DFT results

Mn12Ge2SnSi [Fm-3] by r2SCAN+rVV10 => density of states within about 0.4 eV of the Fermi level 0.663 states/eV per atom, spin polarisation near the Fermi level -52.36 %, largest spin moment on one atom 3.687 μB
CoGa2Al6 [P31m, no. 157] by AM05 => density of states within about 0.4 eV of the Fermi level 0.287 states/eV per atom
NbPd4 [I4/m, no. 87] by HSE06 => calculated band gap 0.00 eV
CuMoO4-III by HSE06 (remark: not the ground state) => calculated widest gap near the Fermi level 2.722 eV, calculated gap between filled and empty levels 2.722 eV, largest spin moment on one atom 0.769 μB
Cs3Cl2Br(11-20) [P-3m1, no. 164], film 9.9 angstroms in thickness by PBEsol => ionization potential 5.33 eV
BaInGaO4 [Imma, no. 74] by r²SCAN => shear modulus (Hill average) 25.63 GPa, Young's modulus (Hill average) 72.10 GPa, Poisson's ratio (Hill average) 0.407, longitudinal speed of sound in a polycrystal 5.106 km/s, transverse speed of sound in a polycrystal 2.026 km/s, elastic Debye temperature 279.2 K
ZrPd2In, (110) film, around 9 angstroms thick, outermost indium swapped out for tin by HSE06 => calculated band gap 0.00 eV
MgZrN2(110) [I41/amd, no. 141], film 4.7 angstroms in thickness by HISS => electron affinity 2.96 eV
D0c Pt3Al, Ta-for-Al substitution (Ta(Al)), substituted fraction x = 1/8 by r2SCAN+SOC => density of states within about 0.4 eV of the Fermi level 0.487 states/eV per atom
VRuRhZn [F-43m, no. 216], Ti-for-vanadium substitution (Ti(V)), substituted fraction x = 1/8 by PBEsol => density of states within about 0.4 eV of the Fermi level 0.297 states/eV per atom
CsSnSb(110) [C2/m, no. 12], film 8.4 angstroms in thickness by HSE06 => calculated smallest direct gap 0.835 eV
Ti2Si [I4/mcm, no. 140] by PET-MAD-S 1.6 (machine-learned potential) => volume 15.6 Å³/atom
Sr7Ca3 [P-1] by optB88-vdW => calculated band gap 0.00 eV
In2Ga5Sb7 [P1], neutral Sb vacancy (site 3 of 7), 28-atom cell, from the pure elements by BEEF-vdW (remark: doubtful: it includes the strain energy of another functional's geometry) => formation energy 1.43 eV
bcc V(001), film 10.4 angstroms in thickness by PBEsol => work function 3.87 eV [expt.: V (bcc, Im-3m): work function 4.11 eV (photoelectric)]
ordered In0.2Ga0.8P0.2Sb0.8(11-20) [R3m, no. 160], film 4.3 angstroms in thickness by PBEsol => ionization potential 4.97 eV
Tl2Te3 [C2/m], Sb substituting for Te (4-fold site), 1 in 18 by HSE06 => calculated gap between filled and empty levels 0.000 eV
Ti6PtSn2 [P-62m, no. 189] by r²SCAN => lattice constant a 7.552 Å, lattice constant c 3.301 Å
NbPd5Zn [P4/mmm, no. 123], neutral Pd vacancy (V(Pd)) (11-fold site), 28-atom supercell, referenced to the pure elements by r²SCAN => formation energy 1.91 eV
K2OsO2Cl4 [I4/mmm, no. 139], Te-for-Cl substitution (Te(Cl)), substituted fraction x = 1/16 by r2SCAN+D3(BJ) => substitution energy 2.57 eV
ThSiSe [I4/mmm, no. 139], neutral Se on the Si site (Se(Si)), 30-atom supercell, referenced to the pure elements by GAM (remark: doubtful: it includes the strain energy of another functional's geometry) => formation energy -1.83 eV
CoNi [I41/amd] by PBEsol => density of states within about 0.4 eV of the Fermi level 1.149 states/eV per atom, spin polarisation near the Fermi level -68.07 %, largest spin moment on one atom 1.708 μB [expt.: CoNi (Fm-3m): ordered moment 1.8 μB (for Co, neutron diffraction)]
Ti5CrN6(010) [C2/m, no. 12], film 8.9 angstroms in thickness by HSE06 (remark: not the ground state) => density of states within about 0.2 eV of the Fermi level 0.177 states/eV per atom, spin polarisation near the Fermi level -23.30 %, largest spin moment on one atom 2.372 μB
V3Te2 [I4/mmm, no. 139], sheet, number of layers: 3 by r2SCAN+D3(BJ) => mean distance to the nearest neighbour 2.660 Å, height between the outermost atoms 23.30 Å, mean spacing of the layers 8.857 Å
La2ZnIn(110) [P4/mmm, no. 123], film 8.0 angstroms in thickness by HSE12 => calculated band gap 0.00 eV
Pd2Se3 [Cmcm], sheet, 2 layers by r2SCAN+D3(BJ) => cleavage energy 0.40 J/m2
L12 TaCo3, Na-for-Ta substitution (Na(Ta)), substituted fraction x = 1/8 by HSE06 => density of states within about 0.4 eV of the Fermi level 0.306 states/eV per atom
SrCaSi(110) [F-43m, no. 216], film 12.9 angstroms in thickness by HSE06 => calculated smallest direct gap 0.833 eV
Pt3Sn(0001) [P63/mmc, no. 194], film 4.6 angstroms in thickness by TASK => calculated band gap 0.00 eV
Al2CO(110) [I-42d, no. 122], film 4.7 angstroms in thickness by r²SCAN => ionization potential 4.91 eV
Hf5Te4(101) [I4/m, no. 87], film 7.0 angstroms in thickness by HSEsol => density of states within about 0.2 eV of the Fermi level 0.554 states/eV per atom
hexagonal W2N3 by optB88-vdW => density of states within about 0.4 eV of the Fermi level 0.404 states/eV per atom